Simulation summary

With PBEsol ΔSCF on r2SCAN+rVV10 geometries, we obtain for a C atom (in CH3S; bonded to 3 H and S) of reacted MeSH (split into CH3S (on W) and H (on W)) on bare W(110) surface (adsorbed at an areal density of 0.88/nm²) (remark: not checked against measurements; other products may be lower) a core-level C 1s binding-energy shift (relative to C bonded to 3 H and S in gaseous MeSH, after adding the adsorbate-free surface's work function) of -1.84 eV.
Calculations on the dissociation of adsorbed CH2C(O)O into adsorbed CHC(O)O and H on Mo(110) with rev-vdW-DF2 yield a TS C···H distance (bond cleavage) of 1.62 angstrom, a ν‡ (magnitude of the imaginary frequency, fixed slab) of 1015 cm⁻¹, a net adsorbate charge at the transition state from Bader analysis of -1.49 e and a zero-point energy correction to the forward activation energy of -0.21 eV.
With rev-vdW-DF2//r2SCAN+rVV10, we obtain for bis(ethylbenzene)molybdenum adsorbed on a full inhibitor layer of bis(dimethylamino)dimethylsilane (bound by SiMe2(NMe2)2 → SiC4H12N* + C2H6N*; 1.1 per nm²), less one molecule per cell, on bare TiN(100) (1.78 nm² cell) (remark: not checked against measurements; a structure isn't fully relaxed) a molecular adsorption energy (negative if bound) of -0.65 eV.
With ωB97M-V//ωB97X-D3(BJ), we obtain for the gas-phase dissociative ionization e⁻ + InMe3(SMe2) → InMe2(SMe2)⁺ + CH3 + 2 e⁻ (remark: not checked against measurements) a thermodynamic threshold (T = 0 K) of 7.87 eV.
Calculations on the reaction Ni(dmap)* → Ni* + dmap* on Ni-terminated δ-Ni2Si(100) (axes b < a < c) (dmap: 1-dimethylamino-2-propoxide) with rev-vdW-DF2 (remark: this method puts whole depositions too far uphill) yield a reaction energy E_rxn, non-interacting separate adsorbates of -0.10 eV.
With PBEsol ΔSCF on r2SCAN geometries, we obtain for hafnium at the indium position (Hf_In) in InGaZnO4 (P2/m) (Ga and Zn ordered in rows, charge +1, on the In site with 6 O at 2.17 to 2.23 Å, atom: O with 2 Ga at 1.86 to 2.06 Å and 2 Zn at 2.04 Å, 5.0 Å from the defect) (remark: such values missed their lab check) an oxygen 1s core-electron binding energy minus its value at the same site in the defect-free lattice of 0.67 eV and an O 1s core-level shift with respect to the site-averaged pristine bulk value of 0.77 eV.
Calculations on Sb in place of one Al atom 5.3 Å below the Al-terminated Al3Ta(110) surface with rev-vdW-DF2 yield a h_Sb above the clean-surface top atomic plane of -5.28 angstrom, a deviation of the antimony atom from the regular lattice position of 0.06 angstrom, a Sb–Al nearest-neighbour distance of 2.79 angstrom, a Sb–Ta nearest-neighbour distance of 2.86 angstrom, a QTAIM charge of Sb of -1.18 e and a greatest distance moved by a host atom of 0.17 angstrom.
Calculations on gaseous SiH2Br2 with PBE0-D3(BJ) yield a dipole moment of 1.04 D, a HOMO energy, E_HOMO of -8.60 eV, a calculated HOMO/LUMO gap, ΔE_H-L of 7.78 eV, a zero-point energy (ZPE) of 50.9 kJ mol⁻¹, a S°_298 of 310 J/(mol K) and a harmonic frequency of the mode with the highest IR intensity of 832 cm⁻¹.